W substituting for Al at the Σ5 (310)[001] symmetric tilt grain boundary in CsCl-type NiAl, one solute atom per 0.78 nm² by RPBE (remark: not checked against measurements) → segregation energy at the most stable site, relative to a substitutional site in bulk NiAl (negative = favorable segregation) -0.30 eV